(001)-(2×1) surface of Si with a Ge surface layer one atom thick, clean away from the reaction site, reaction SiH2* → SiH* + H* (decomposition of an adsorbed fragment; the group's H moves to a surface Ge atom that is bonded to its site) bridging neighbouring atoms of two dimers in one row (Ge and Ge), periodic surface cell, 2.36 nm² by r2SCAN+rVV10 (remark: the reference surface relaxed to a lower form) → ZPE correction to E_a -0.09 eV, zero-point energy correction to the reaction energy -0.03 eV
chlorine-terminated Si(110) surface, reaction PH3(g) + Cl* → PH2* + HCl(g) (exchange with a surface group; the two bonds swap partners) at a surface Si atom, periodic surface cell, 1.25 nm² by r2SCAN+rVV10 (remark: includes the strain of a crowded layer) → zero-point vibrational contribution to the activation energy out of the adsorbed precursor state 0.00 eV, zero-point vibrational energy (ZPVE) correction to the TS energy, relative to the separated reactants 0.02 eV, ZPE correction to the adsorption energy of the unreacted adsorbed state 0.03 eV, zero-point correction to ΔE_rxn, from the separated reactants to the separated products -0.01 eV